First-principles data

Within r2SCAN's bands fitted to HSE06's (with spin-orbit coupling), FeSi-type ruthenium monosilicide is found to have a bandgap of the input band structure (HSE06 with SOC) of 0.64 eV.
BaGe2P2 [P4_2mc] (temperature: 300, bands: hse06, carriers: holes, doping: 19) was studied in r2SCAN's bands fitted to HSE06's (with spin-orbit coupling), where its bandgap of the input band structure (HSE06 with SOC) equals 1.24 eV.
W3Te4Se2 [C2/c] (temperature: 900, bands: hse06, carriers: electrons, doping: 19) was studied in r2SCAN's bands fitted to HSE06's (with spin-orbit coupling), where its bandgap of the input band structure (HSE06 with SOC) equals 1.28 eV.
CdSbP [P41212] (temperature: 600, bands: hse06, carriers: electrons, doping: 19) was studied in r2SCAN's bands fitted to HSE06's (with spin-orbit coupling), where its bandgap of the input band structure (HSE06 with SOC) equals 1.11 eV.
Within r2SCAN's bands fitted to HSE06's (with spin-orbit coupling), KNaAl2Bi2Sb6 [Pmn2_1] (temperature: 600, bands: hse06, carriers: electrons, doping: 19) is found to have a bandgap of the input band structure (HSE06 with SOC) of 0.43 eV.
Li6LaAs3 [R-3m] (temperature: 900, bands: hse06, carriers: electrons, doping: 19) was studied in r2SCAN's bands fitted to HSE06's (with spin-orbit coupling), where its bandgap of the input band structure (HSE06 with SOC) equals 0.83 eV.
lanthanum phosphide (LaP) [P6_3/mmc] was studied in r2SCAN's bands fitted to HSE06's (with spin-orbit coupling), where its bandgap of the input band structure (HSE06 with SOC) equals 0.16 eV.
chalcopyrite-ordered InGaAs2 (temperature: 300, bands: hse06, carriers: holes, doping: 19) was studied in r2SCAN's bands fitted to HSE06's (with spin-orbit coupling), where its bandgap of the input band structure (HSE06 with SOC) equals 0.80 eV.
Within r2SCAN's bands fitted to HSE06's (with spin-orbit coupling), Ag3Ge2Si3P6 [I-43m] (temperature: 900, bands: hse06, carriers: holes, doping: 19) is found to have a bandgap of the input band structure (HSE06 with SOC) of 0.86 eV.